DFT results

RPA@r2SCAN run on Sc2InTe2S2 (space group C2/m) (remark: doubtful: it includes the strain energy of another functional's geometry) finished: E_mix (ref. Sc3Te2S2 and In3Te2S2, both C2/m) = 20.46 meV per atom